PET-OMat-S (machine-learned potential) run on (11-20)-oriented Cd1 Mg1 Te3 Zn1 surface (space group P3m1), film thickness 4.5 Å finished: surface energy = 0.2 J/m2
GGA-PBEsol run on ordered Hf0.25Zr0.75O2 (space group Pmm2), vanadium replacing Zr (site 1 of 2), 1 of 6 replaced finished: computed widest gap near the Fermi level = 2.143 eV, computed gap between filled and empty levels = 0.032 eV
SevenNet-0 (machine-learned potential) run on MgZnSe2 (space group R3m) finished: formation energy = -1.0 eV/atom
GGA-PBE run on Au7 W1 (space group Im-3m) finished: density = 18.36 g/cm³, mean distance to the nearest neighbour = 2.842 Å, lattice constant a = 6.563 Å, mean distance from W to its 8 nearest neighbours = 2.842 Å, mean distance from Au to its 8 nearest neighbours = 2.842 Å
DFT-LDA run on Hf1 S2 Se2 Zr1 (space group P-3m1), neutral S vacancy (VS), 24-atom host supercell (remark: doubtful: the moment doesn't fit the electron count, so bands are partly filled on this k-mesh) finished: net spin moment of the cell = 0.702 μB, largest spin moment on one atom = 0.169 μB
SevenNet-l3i5 (machine-learned potential) run on Ga1 N2 O1 P1 (space group Cm) finished: volume = 12 Å³/atom
GGA-PBEsol run on Al2 Ir1 Rh1 Ru2 Ti2 (space group I4mm), Ni replacing Ir (NiIr), 1 of 4 replaced finished: substitution energy = 1.1 eV
revPBE run on Cu1 Mg1 P1 (space group Pnma), Ni replacing Cu (NiCu), 1 of 8 replaced (remark: doubtful: it includes the strain energy of another functional's geometry) finished: substitution energy = -0.3 eV
r²SCAN run on anhydrite (CaSO4) (space group Cmcm) finished: formation energy = -2.4 eV/atom; vs experiment: formation enthalpy = -342.4 kcal/mol (anhydrite, 298 K)
r²SCAN run on Al4 Ba1 (space group I4/mmm) finished: density of states within about 0.4 eV of the Fermi level = 0.238 states/eV per atom
GGA-PBEsol run on In2GaAlAs4 (space group R3m), neutral As vacancy (next to 1 Ga and 3 In), 32-atom cell (remark: doubtful) finished: net spin moment of the cell = 0.327 μB, largest spin moment on one atom = 0.030 μB
revPBE+D3(BJ) run on ordered In0.5Ga0.5P (space group P3m1) (remark: doubtful: it includes the strain energy of another functional's geometry) finished: formation energy = -0.2 eV/atom